Compound & Symmetry & Theory & Result \\
\hline
copper scandium telluride (Cu$_{3}$ScTe$_{4}$) & P$\bar{4}$3m & r2SCAN+rVV10 & Cu-site V$_{zz}$ -0.43 ×10²¹ V/m²; EFG asymmetry parameter η at the Cu site 0.00; absolute value of eQV_zz/h at the copper nucleus 2.27 MHz; highest Cu NQR frequency 1.13 MHz; Sc-site V$_{zz}$ 0.00 ×10²¹ V/m²; Te-site V$_{zz}$ -21.6 ×10²¹ V/m² \\
YMg2Cu4 & I4/mmm & r²SCAN & Cu-site V$_{zz}$ 1.33 ×10²¹ V/m²; EFG asymmetry parameter η at the Cu site 0.87; absolute value of eQV_zz/h at the copper nucleus 7.07 MHz; highest Cu NQR frequency 3.95 MHz \\
LiGeVTe$_{3}$ & P2$_{1}$/m & r2SCAN+rVV10 & Li-site V$_{zz}$ -0.021 ×10²¹ V/m²; EFG asymmetry parameter η at the Li site 0.99; absolute value of eQV_zz/h at the lithium nucleus 0.021 MHz; highest Li NQR frequency 0.012 MHz; Ge-site V$_{zz}$ -6.07 ×10²¹ V/m²; EFG asymmetry parameter η at the Ge site 0.32 \\
scandium vanadium chloride (ScVCl$_{6}$) & C2/c & r2SCAN+U+rVV10 & Sc-site V$_{zz}$ 0.44 ×10²¹ V/m²; EFG asymmetry parameter η at the Sc site 0.44; absolute value of eQV_zz/h at the scandium nucleus 2.36 MHz; highest Sc NQR frequency 0.496 MHz; V-site V$_{zz}$ 7.57 ×10²¹ V/m²; EFG asymmetry parameter η at the V site 0.09 \\
CaGa$_{3}$B$_{4}$O$_{12}$ & R32 & r²SCAN & Ca-site V$_{zz}$ -1.55 ×10²¹ V/m²; EFG asymmetry parameter η at the Ca site 0.00; absolute value of eQV_zz/h at the calcium nucleus 1.53 MHz; highest Ca NQR frequency 0.327 MHz; Ga-site V$_{zz}$ 2.73 ×10²¹ V/m²; EFG asymmetry parameter η at the Ga site 0.51 \\
GaCu$_{2}$LaSr$_{2}$O$_{7}$ & Ima2 & r²SCAN & Ga-site V$_{zz}$ -9.09 ×10²¹ V/m²; EFG asymmetry parameter η at the Ga site 0.12; absolute value of eQV_zz/h at the gallium nucleus 37.6 MHz; highest Ga NQR frequency 18.8 MHz \\
Y3CuGa2Al3 & P-62m & r²SCAN & Ga-site V$_{zz}$ -8.15 ×10²¹ V/m²; EFG asymmetry parameter η at the Ga site 0.00; absolute value of eQV_zz/h at the gallium nucleus 33.7 MHz; highest Ga NQR frequency 16.9 MHz; Al-site V$_{zz}$ 0.80 ×10²¹ V/m²; EFG asymmetry parameter η at the Al site 0.64 \\
Ag$_{2}$Tl$_{2}$GeTe$_{4}$ & Fmm2 & r2SCAN+rVV10 & Tl-site V$_{zz}$ -5.90 ×10²¹ V/m²; EFG asymmetry parameter η at the Tl site 0.79; Ag-site V$_{zz}$ -3.01 ×10²¹ V/m²; EFG asymmetry parameter η at the Ag site 0.27; Ge-site V$_{zz}$ -1.10 ×10²¹ V/m²; EFG asymmetry parameter η at the Ge site 0.77 \\
rubidium lithium manganese bromide (Rb$_{2}$LiMnBr$_{5}$) & Cmc2$_{1}$ & r2SCAN+U+rVV10 & Li-site V$_{zz}$ 0.095 ×10²¹ V/m²; EFG asymmetry parameter η at the Li site 0.75; absolute value of eQV_zz/h at the lithium nucleus 0.092 MHz; highest Li NQR frequency 0.050 MHz; Mn-site V$_{zz}$ -3.55 ×10²¹ V/m²; EFG asymmetry parameter η at the Mn site 0.57 \\
sodium cadmium aluminum selenide (NaCd$_{2}$AlSe$_{4}$) & I$\bar{4}$2m & r2SCAN+rVV10 & Al-site V$_{zz}$ 0.27 ×10²¹ V/m²; EFG asymmetry parameter η at the Al site 0.00; absolute value of eQV_zz/h at the aluminum nucleus 0.962 MHz; highest Al NQR frequency 0.289 MHz; Se-site V$_{zz}$ -16.2 ×10²¹ V/m²; EFG asymmetry parameter η at the Se site 0.01 \\
intermetallic Cu$_{4}$Zn & I4/m & r²SCAN & Cu-site V$_{zz}$ 0.89 ×10²¹ V/m²; EFG asymmetry parameter η at the Cu site 0.86; absolute value of eQV_zz/h at the copper nucleus 4.75 MHz; highest Cu NQR frequency 2.65 MHz; Zn-site V$_{zz}$ 0.10 ×10²¹ V/m²; EFG asymmetry parameter η at the Zn site 0.00 \\
PrTe2Se & Cmcm & r2SCAN+rVV10 & Se-site V$_{zz}$ -7.14 ×10²¹ V/m²; EFG asymmetry parameter η at the Se site 0.03 \\